DFT results

PBEsol predicts that In3BN3P (P3m1) (+1% biaxial strain in the (11-20) plane) has a calculated band gap E_g of 0.00 eV.
GW (G0W0 from PBE) gives NaLa2InTe4 (P2/m) a calculated direct band gap of 1.321 eV.
CAM-B3LYP gives Cd6SeS3Te2 (C2) (+3.6% shear strain between [100] and [010]) a calculated direct band gap of 4.055 eV.
PBEsol+DMFT gives SnNi3Ge2 (P6/mmm) a maximum dynamically screened moment of a d shell in the paramagnetic state of 0.054 μ_B, a largest instantaneous d-shell magnetic moment of 0.971 μ_B and a mass enhancement m*/m of 1.173.
PBEsol predicts that Sr2MgAlIn2 (Cm) (+2.25% uniaxial strain along [010]) has a volume of 28.3 Å^3/atom.
TM gives Ca2LaAlO (P4/mmm) an electronic DOS in a window of about ±0.4 eV centered on the Fermi energy of 0.341 states/eV per atom.
PET-OMat-S (machine-learned potential) predicts that BaSrCuAs2 (Cmc21) (remark: doubtful: it relaxed to a cell whose proportions differ from the given one's by over 8%) has a heat of formation of -0.79 eV/atom.
PBEsol predicts that ordered MgSe0.6Te0.4 (Imm2) has an electron band mass of 0.18 mₑ.
PBEsol gives SrCaLa4In2N2 (I4/mmm) (+2.4% uniaxial strain along [110]) a strain energy of 4.830 meV atom⁻¹ and a uniaxial stress σ (positive in tension) of 2.485 GPa.
PBEsol0 gives ordered K2S0.5Te0.5 (R-3m) (on the lattice of Rb4STe) a calculated band gap E_g of 3.16 eV.
MS-PBEl gives Nb2BSb (P63/mmc) an electronic DOS in a window of about ±0.2 eV centered on the Fermi energy of 0.336 states/eV per atom.
LDA predicts that CuGaSeS (Cc) has an electron band mass of 0.10 mₑ.
r2SCAN predicts that InGa3Al3P7 (R3m) (remark: doubtful) has an orientation-averaged phonon thermal conductivity at 300 K of 32.24 W/mK, a phonon thermal conductivity perpendicular to the c-axis at 300 K of 39.81 W/mK and a mean κ_lat of the monoisotopic crystal at T = 300 K of 32.96 W/mK.
HSE06 predicts that Sr2HfO4 (Pbam) (-1.5% biaxial strain in the (001) plane) (remark: without LO-TO splitting) has a top zone-centre optical mode of 663 cm^-1.
PET-MAD-S 1.6 (machine-learned potential) gives SrAg2PbS4 (I-42m) (-0.75% uniaxial strain along [100]) a volume of 23.7 Å^3/atom.
r2SCAN predicts that calcium metaniobate (C2/m) (-1% biaxial strain in the (001) plane) has an a-axis lattice constant of 9.890 Å, a b-axis lattice constant of 3.778 Å, a c-axis lattice parameter of 7.260 Å, a calculated density of 4.354 g/cm3, a mean distance to the closest neighbouring atom of 1.910 Å and a smallest first-neighbour distance of oxygen of 1.809 Å. In experiments on unstrained CaNb2O6 (Pbcn), the density is 4.72 g/cm³.